Simulation summary

[r²SCAN] Pd5SrGe2 (space group Immm): E_form = -0.63 eV atom⁻¹
[rev-vdW-DF2] Al4PtRu3 (space group R-3m) (remark: doubtful: it includes the strain energy of another functional's geometry): E_form = -0.81 eV atom⁻¹